Computed values

crystal & symmetry & theory & result & observed \\
\hline
Cd2BaSbP & #156 & r²SCAN+rVV10 & absorptive part of the interband relative permittivity at 3 eV 14; absorptive part of the interband relative permittivity at 5 eV 11 & - \\
ordered BaTe0.8Se0.2 & #71 & r²SCAN+rVV10 shifted to the HSE06 gap & zero-frequency electronic refractive index 2.31; electronic part of the relative permittivity (εel) 5.33; real part of the complex refractive index at 589 nm 2.51; long-wavelength birefringence 0.003; optical birefringence at 589 nm 0.004; absorption threshold for vertical transitions at α = 1 μm⁻¹ 2.68 eV & - \\
InFeY2 & #123 & r²SCAN & magnon band width 305 meV & - \\
NbZrC2 & #166 & r²SCAN & σ_abs/V for a small spherical nanoparticle in water at λ = 400–700 nm 11 μm²/μm³; σ_abs/V for a small spherical nanoparticle in water at λ = 700–1350 nm 13 μm²/μm³ & - \\
GaCrB2O6 & #148 & r²SCAN+U shifted to the HSE06 gap & zero-frequency electronic refractive index 1.88; electronic part of the relative permittivity (εel) 3.53; real part of the complex refractive index at 589 nm 1.90; long-wavelength birefringence 0.079; optical birefringence at 589 nm 0.084; Abbe no. 48 & - \\
C34H28O16 & #2 & r²SCAN+rVV10 & mean Bader basin volume V_Bader of C 8.3 Å3; mean Bader basin volume V_Bader of H 6.5 Å3; mean Bader basin volume V_Bader of O 15.4 Å3 & - \\
ZnPd2Ca2 & #71 & r²SCAN & minimum Pd–Zn interatomic distance 2.58 Å; minimum Ca–Pd interatomic distance 3.01 Å & - \\
alpha-MoO3 & - & HSE06 & calculated band gap Eg 3.28 eV & band gap 2.9 eV (crystalline) \\